At the optB88-vdW//rev-vdW-DF2 level, the dissociation of adsorbed CH3OH to adsorbed CH3 and OH on the Mo(110) surface with CO preadsorbed at a coverage of 7.1 nm⁻² (simulation cell of 1.12 nm² in the surface plane) (remark: the same calculation in rev-vdW-DF2 missed its lab check on clean surfaces' barriers; a lower path, on which other bonds change too, may exist; any barrier to entering the layer is left out) shows an apparent activation energy relative to the gas-phase reactant of -0.08 eV.